Computed values

diamond-cubic Ge (space group Fd3̄m), Zn interstitial (Znᵢ), at the measured lattice, charge +1, spin 1/2, about Td symmetry, nucleus: Ge with 4 Ge at 2.44 to 2.45 Å, 8.5 Å from the atom with the most spin, mean of 12 alike
functional: PBEsol on HSE06 geometries
remark: probably depends on the cell's size; the isotropic part lacks core polarization
isotropic ⁷³Ge hyperfine coupling a: -2.41 MHz
axial ⁷³Ge hyperfine coupling b (A∥ = a + 2b): -0.08 MHz

rutile GeO2 (space group P42/mnm), Zn on Ge's site, charge 0, spin 1, about Cs symmetry, nucleus: Ge with 6 O at 1.82 to 1.95 Å, 1.95 Å from the atom with the most spin
functional: r2SCAN on HSE06 geometries
remark: the isotropic part lacks core polarization
isotropic ⁷³Ge hyperfine coupling a: 7.63 MHz
axial ⁷³Ge hyperfine coupling b (A∥ = a + 2b): -0.09 MHz

sapphire (Al₂O₃), pair made of C substituting for O and Ge substituting for Al (C_O–Ge_Al), charge +1, spin 1, about C1 symmetry, nucleus: Ge with 1 C at 1.86 Å and 5 O at 1.86 to 2.03 Å, part of the defect, 1.86 Å from the atom with the most spin
functional: DD-PBE0 on HSE06 geometries
remark: the isotropic part lacks core polarization
isotropic ⁷³Ge hyperfine coupling a: 22.2 MHz
axial ⁷³Ge hyperfine coupling b (A∥ = a + 2b): 0.49 MHz

beta-Si₃N₄, pair made of Ge substituting for Si and Hf substituting for Si (Ge_Si–Hf_Si), charge -1, spin 1/2, about C1 symmetry, nucleus: Ge with 4 N at 1.79 to 1.83 Å, part of the defect, 3.33 Å from the atom with the most spin
functional: DD-PBE0 on HSE06 geometries
remark: this charge is never the stable one; the isotropic part lacks core polarization
isotropic ⁷³Ge hyperfine coupling a: 0.00 MHz
axial ⁷³Ge hyperfine coupling b (A∥ = a + 2b): -0.11 MHz

cubic Y₂O₃, pair made of Ge substituting for Y and the O vacancy (Ge_Y–V_O), charge 0, spin 1/2, on the Y site with 6 O at a mean 2.28 Å, about C1 symmetry, nucleus: Ge with 2 O at 1.92 Å, part of the defect and with the most spin
functional: HSE06 hybrid DFT
remark: this charge is never the stable one; the isotropic part lacks core polarization
isotropic ⁷³Ge hyperfine coupling a: -215 MHz
axial ⁷³Ge hyperfine coupling b (A∥ = a + 2b): -17.2 MHz

zinc-blende SiGe, Ag substituting for Si (Ag_Si), an ordered alloy, charge -2, spin 1/2, about C1 symmetry, nucleus: Ge with 3 Si at 2.37 to 2.39 Å and 1 Ag at 2.49 Å, with the most spin
functional: DD-PBE0 on HSE06 geometries
remark: the isotropic part lacks core polarization
isotropic ⁷³Ge hyperfine coupling a: -72.1 MHz
axial ⁷³Ge hyperfine coupling b (A∥ = a + 2b): -11.8 MHz

wurtzite AlN (space group P6₃mc), pair made of Ge substituting for Al and Ge substituting for Al (Ge_Al–Ge_Al), charge -1, spin 1/2, about Cs symmetry, nucleus: Ge with 4 N at 1.88 to 2.01 Å, part of the defect and with the most spin
functional: r2SCAN on HSE06 geometries
remark: this charge is never the stable one; the isotropic part lacks core polarization
isotropic ⁷³Ge hyperfine coupling a: -611 MHz
axial ⁷³Ge hyperfine coupling b (A∥ = a + 2b): -9.10 MHz